{"compound": "amorphous InGaZnO4", "system": "O atom (bonded to 1 In, 1 Ga and 1 Zn; 2.93 Å from the defect) at interstitial H (charge -1; as H on metal; nearest metals In at 1.9 Å, In at 2.0 Å, Zn at 3.3 Å, Zn at 3.3 Å and Ga at 3.3 Å)", "method": "DFT (r2SCAN)", "remark": "such values missed their lab check; a learned potential made the glass; usually not the lowest form at this charge", "C_Q (e²qQ/h) of ¹⁷O [MHz]": 5.26, "η (EFG)": 0.50}